Calculated properties

At the DFT-r2SCAN level, a silver-on-cadmium substitution in CdTe (q = -1) (remark: such values missed their lab check, which had only other elements) shows a mean initial-state Te 3d binding energy shift of 4 atoms at 2.8 Å from the defect centre, relative to the pristine crystal of -0.49 eV and a mean initial-state Cd 3d binding energy shift of 11 atoms at 4.6 Å from the defect centre, relative to the pristine crystal of -0.31 eV.